Calculated properties

PET-OMAD-S (machine-learned potential) gives GaIn₃LuN₅ [R3m] a lowest optical phonon at the zone centre (negative if imaginary) of 43.00 cm⁻¹.

PET-OMat-S (machine-learned potential) predicts that NbO (niobium(II) oxide) [Pm-3m] ([111] axis strained uniaxially by +1%) has a lowest optical phonon at the zone centre (negative if imaginary) of 128.2 cm⁻¹.

DFT-HSE06 gives In₃AgAs₂S₂ [P-4m2] (under an applied pressure of 1.5 GPa) a lowest optical phonon at the zone centre (negative if imaginary) of 38.43 cm⁻¹.

SevenNet-l3i5 (machine-learned potential) predicts that AlSrSi₂ [P-3m1] has a lowest optical phonon at the zone centre (negative if imaginary) of 60.47 cm⁻¹.